Calculated properties

ωB97M-V//ωB97X-D3(BJ) predicts that the gas-phase dissociation CrCp(CO)(NO) → CrCp(CO) + NO (remark: not checked against measurements; spin-contaminated) has a bond dissociation energy at 0 K of 1.76 eV. r2SCAN-D4//ωB97X-D3(BJ) predicts that the gas-phase dissociation MgCp(SiMe3) → MgCp + SiMe3 (remark: not checked against measurements) has a bond dissociation energy at 0 K of 2.22 eV. B2GP-PLYP-D3(BJ)//ωB97X-D3(BJ) gives the gas-phase dissociation WO2(NEt2)2 → WO(NEt2)2 + O (remark: not checked against measurements) a bond dissociation energy at 0 K of 7.33 eV. PBE0-D3(BJ)//ωB97X-D3(BJ) gives the gas-phase dissociation Hf(NHtBu)(OMe)3 → Hf(NHtBu)(OMe)2 + OCH3 (remark: not checked against measurements) a bond dissociation energy at 0 K of 4.91 eV. r2SCAN-D4//ωB97X-D3(BJ) predicts that the reaction WF5(NiPr2)(g) → WF5(g) + NiPr2(g) (remark: not checked against measurements) has a bond dissociation energy at 0 K of 3.17 eV. ωB97M-V//ωB97X-D3(BJ) predicts that the gas-phase dissociation Co(CO)2(NO)(py) → Co(CO)2(py) + NO (py: pyridine) (remark: not checked against measurements; spin-contaminated) has a bond dissociation energy at 0 K of 1.77 eV. CCSD(T)//ωB97X-D3(BJ) predicts that the gas-phase dissociation SiI(NMe2)2 → SiI(NMe2) + NMe2 (remark: not checked against measurements) has a bond dissociation energy at 0 K of 2.03 eV. r2SCAN-D4//ωB97X-D3(BJ) predicts that the gas-phase dissociation BMe3(OMe2) → BMe3 + Me2O (remark: not checked against measurements) has a bond dissociation energy at 0 K of 0.15 eV. ωB97M-V//ωB97X-D3(BJ) gives the gas-phase dissociation VCl3(OtBu) → VCl2(OtBu) + Cl (remark: not checked against measurements) a bond dissociation energy at 0 K of 2.98 eV. B2GP-PLYP-D3(BJ)//ωB97X-D3(BJ) predicts that the gas-phase dissociation MnEt(CO)5 → Mn(CO)5 + C2H5 (remark: not checked against measurements) has a bond dissociation energy at 0 K of 1.53 eV. CCSD(T)//ωB97X-D3(BJ) gives the reaction SnF4(CO)(g) → SnF4(g) + CO(g) (remark: not checked against measurements) a bond dissociation energy at 0 K of 0.22 eV. CCSD(T)//ωB97X-D3(BJ) predicts that the gas-phase dissociation SeH(NHtBu) → SeH + NHtBu (remark: not checked against measurements) has a bond dissociation energy at 0 K of 2.25 eV.